First-principles data

Calculations on monoclinic MgZr3Ir2NiAlGa (space group No. 6) with optB88-vdW (remark: doubtful: it includes the strain energy of another functional's geometry) yield an E_f of -0.74 eV atom⁻¹. With HSE06, we obtain for rhombohedral RhCo2NiAl4 (space group No. 166) an E_f of -0.83 eV atom⁻¹. Calculations on hexagonal Mg2RuSn (space group No. 194) with MS-B86bl (remark: doubtful: it includes the strain energy of another functional's geometry) yield an E_f of -0.18 eV atom⁻¹. Calculations on monoclinic ordered Ga0.75Al0.125In0.125As0.875Sb0.125 (space group No. 8) with PBEsol yield an E_f of -0.26 eV atom⁻¹. Calculations on TaV2 Laves phase (space group No. 227) with r2SCAN+SOC yield an E_f of -0.13 eV atom⁻¹. Calculations on orthorhombic Mg8Pt2Bi3 (space group No. 65) with PET-OMat-S (machine-learned potential) yield an E_f of -0.37 eV atom⁻¹. With MACE-MPA-0 (machine-learned potential), we obtain for FeNb2TeS5 (space group Cm) (remark: doubtful: it includes the strain energy of another functional's geometry) an E_f of -0.68 eV atom⁻¹. Calculations on a two-dimensional (2D) nanosheet of orthorhombic Cu2Te (cuprous telluride) (space group No. 63) (1 layer) with PET-MAD-S 1.6 (machine-learned potential) (remark: doubtful: it includes the strain energy of another functional's geometry) yield an E_f of 0.04 eV atom⁻¹.